Simulation summary

- CoIr$_3$ (Pm$\bar{3}$m, no. 221), at the lattice parameters of Ir$_3$Rh: DFT-r2SCAN calculated E$_{gap}$ 0.0 eV
- AgCuCdSiS4 (I-4): DFT-HSE06 calculated E$_{gap}$ 2.1 eV
- Nb$_4$B$_2$SnSe (P$\bar{6}$m2, no. 187): DFT-HSE06 calculated E$_{gap}$ 0.0 eV
- TaSiGe (P3212): DFT-HSE06 calculated E$_{gap}$ 0.0 eV [lab value: TaSiGe (phase not stated): band gap = 0 eV (metallic, no gap)]
- SnRu$_2$Zr (Fm$\bar{3}$m, no. 225), (001) plane strained biaxially by +0.5%: rev-vdW-DF2 calculated E$_{gap}$ 0.0 eV
- Rb$_4$HCl$_2$Br (P2/m, no. 10), -0.5% uniaxial strain parallel to [100]: GW (G0W0 from HSE06) calculated E$_{gap}$ 6.3 eV
- Sc3Si2 (P4/mbm): HISS calculated E$_{gap}$ 0.0 eV
- stannite ZnCu$_2$GeS$_4$, (001) plane strained biaxially by -0.5%: M05-2X calculated E$_{gap}$ 4.5 eV [lab value: unstrained ZnCu2GeS4 (stannite, I-42m): band gap = 2.25 eV (300 K, direct)]